Simulation summary

molybdenum monoarsenide (space group #109) (cell parameters taken from NbAs) was studied in PBEsol, where its bulk modulus B equals 141 GPa.

Within GFN1-xTB (tight binding), fluorite-type cobalt disilicide (space group #225) is found to have a bulk modulus B of 174 GPa. When CoSi2 (Fm-3m) is measured, the bulk modulus is 158 GPa (298 K, 660 A film on Si(100), from fitted C11 and C12, Brillouin scattering).

Within MEAM (force field), Mn2Fe2CoNi3 (space group #99) is found to have a bulk modulus B of 175 GPa.

L12 NbZn3 (space group Pm-3m) was studied in PBEsol, where its bulk modulus B equals 140 GPa.

alumina (space group #148) was studied in rigid-ion Morse (force field), where its bulk modulus B equals 237 GPa. Measurements on Al2O3 (R-3c) find a bulk modulus of 252 GPa (300 K, isothermal, isotropic average from single-crystal moduli).

hexagonal diamond silicon (space group #194) was studied in spline MEAM (force field), where its bulk modulus B equals 103 GPa. In experiments on Si (Fd-3m), the bulk modulus is 98.8 GPa (isothermal).

Within optB88-vdW, ordered InTe0.5Se0.5 (space group #160) is found to have a bulk modulus B of 29 GPa.

Within rigid-ion Morse (force field), Mg4ZrSnO8 (space group #216) is found to have a bulk modulus B of 148 GPa.

Within LDA, wurtzite gallium nitride (space group #186) is found to have a bulk modulus B of 199 GPa. Experimentally, GaN (P63mc) has a bulk modulus of 210 GPa (wurtzite, 300 K, adiabatic, from the measured elastic constants).

CuAu-ordered Ga0.5Al0.5As (space group #115) was studied in PET-OMAD-S (machine-learned potential), where its bulk modulus B equals 65 GPa.

Within PET-OMat-S (machine-learned potential), Sc2GaAlN4 (space group Cm) is found to have a bulk modulus B of 198 GPa.

NbPF (space group Cmmm) was studied in PET-MAD-S 1.6 (machine-learned potential), where its bulk modulus B equals 128 GPa.

MgNiF4 (space group #65) was studied in PBE+U, where its bulk modulus B equals 97 GPa.

Sn5C4Ge (space group Imm2) was studied in PET-OMat-S (machine-learned potential), where its bulk modulus B equals 93 GPa.

In2Al3PSb4 (space group R3m) was studied in PET-OMat-S (machine-learned potential), where its bulk modulus B equals 46 GPa.

HfTa2C3 (space group Cmmm) was studied in PET-MAD-S 1.6 (machine-learned potential), where its bulk modulus B equals 246 GPa.